First-principles data

With DFT-HSE06, we obtain for an added S atom (bonded to 1 Ga at 2.28 Å and 1 In at 2.46 Å with an angle of 110°; 1.0 Å into the In0.5Ga0.5As from the interface) at an As dangling bond (backed by one As, one Ga and one In) with S in place of the As (charge -2; 1.0 Å into the In0.5Ga0.5As from the interface) in a stack of Al2O3 on In0.5Ga0.5As(001) (As-term.) (remark: one small model of the interface; the alloy is an ordered stand-in; includes a wider rearrangement of the stack) an IAO atomic charge of sulfur in the electronic ground state of -0.44 e.